DFT results

crystal & space group & measured & theory & m$_{e}$* [m_0] \\
\hline
Mg1 Mn3 S4 & P-4m2 & - & LDA & 1.49 \\
cubic SrTiO$_{3}$ & Pm-3m & electron mass = 1.3 m_e (density-of-states, degenerate n-type, Schottky barrier tunnelling) & PBE & 0.58 \\